DFT results

| Compound | Space group | Case | Theory | Remark | Result |
|---|---|---|---|---|---|
| Al3W3Mo2 | Cmm2 | - | EAM (force field) | doubtful: it relaxed to a cell whose proportions differ from the given one's by over 8%; without LO-TO splitting | top zone-centre optical mode 268 1/cm |
| Ca2ZrSnO6 | Pmm2 | - | HSE06 | - | calculated energy gap 4.89 eV |
| BaTiRuO6 | P312 | - | PBEsol | - | total magnetic moment per atom 0.22 Bohr magnetons per atom |
| TiRuCu | I4mm | - | r2SCAN | - | elastic constant C13 147.2 GPa; elastic constant C33 241.3 GPa; elastic constant C44 66.74 GPa; Poisson's ratio (Voigt–Reuss–Hill average) 0.338; speed of sound (longitudinal, polycrystalline) 5.742 km s⁻¹; aggregate shear-wave velocity VS 2.839 km s⁻¹ |
| PbSn4S5 | R-3m | +2.4% uniaxial strain along [0001] | r2SCAN | - | strain energy Es 2.527 meV/atom; longitudinal stress in uniaxial tension (+) or compression (−) 1.406 GPa |
| barium aluminum niobate | Fm-3m | (111) in-plane biaxial strain of +2% | r2SCAN | doubtful: the result may have an error that comes from the set-up or the analysis | hole effective mass (harmonic mean over directions) 1.298 mₑ |
| TiCoRhSi | Cmmm | (001) plane strained biaxially by +2%, remaining dimensions unchanged | r2SCAN+rVV10 | - | N(E) within ~0.4 eV of EF 0.600 states/eV per atom |
| Mg2LuAu2Ga2 | R-3m | - | PET-OMat-S (machine-learned potential) | - | heat of formation -0.54 eV/atom |